{"formula": "Li2Mn3VO8", "sg": "C2/m, monoclinic", "xc": "GGA-PBE", "net magnetic moment [μB per atom]": 0.37}